HfH(NH2)F adsorbed on Hf/N-terminated HfN(100) by rev-vdW-DF2 → Hf-H bond length within the adsorbate 2.01 Å, Hf-N bond length within the adsorbate 2.17 Å, N-H bond length within the adsorbate 1.03 Å